Calculated properties

DFT (PBEsol) run on AgIn (space group R-3m) finished: enthalpy of formation = 0.01 eV per atom